Calculated properties

r²SCAN predicts that La₄Sn₂O (space group I4/mmm) has an average DOS within approximately ±0.2 eV of the Fermi level of 1.148 states/eV per atom.